1. ordered NaAl0.5Ga0.5Te2 in Pc, #7, fixed Cu2AlGaTe4 cell: DFT-HSE06 computed smallest direct gap 2.225 eV